{"compound": "gas-phase dissociation ZrCpF3 → ZrCpF2 + F", "method": "ωB97M-V//ωB97X-D3(BJ)", "remark": "not checked against measurements", "ΔE_diss(0 K) [eV]": 6.44}
{"compound": "amorphous InGaZnO₄ with a low mass density of 5.53 g cm⁻³", "system": "O atom (bonded to 1 In, 1 Ga and 1 Zn; 2.83 Å from the defect) at an O vacancy (charge +2; the missing O was bonded to 2 In, 1 Ga and 1 Zn; nearest metals Zn at 2.2 Å, In at 2.5 Å, In at 2.6 Å, Ga at 3.0 Å and Ga at 3.3 Å)", "method": "r2SCAN", "remark": "not checked against measurements; a learned potential made the glass; includes a lasting rearrangement of the glass; without the cell's charged background, about 0.2 eV higher per unit of positive charge; with the core hole its sign may differ", "O 1s binding energy shift in the initial-state approximation, relative to the O mean in the pristine film [eV]": -0.20, "initial-state contribution to the O 1s binding energy shift, referenced to the same atom with no defect present [eV]": -0.06}
{"compound": "gas-phase dissociation PhCOOH⁺ → Ph + HOCO⁺", "system": "parent molecule: benzoic acid", "method": "ωB97M-V//ωB97X-D3(BJ)", "remark": "not checked against measurements", "E_diss at 0 K [eV]": 3.34}
{"compound": "MoO₂Cl(ads) on O-precovered Mo(110) with an O areal density of 8.0 × 10^14 cm⁻²", "system": "A = 1.12 nm²", "method": "r2SCAN+rVV10//rev-vdW-DF2", "remark": "the same calculation in rev-vdW-DF2 missed its lab check on clean surfaces; the layer rearranges into a higher form than its reference, and a lower one may exist; an adsorbed state may be short-lived", "ΔΔE_ads vs. clean surface (positive = weaker binding) [eV]": 1.42}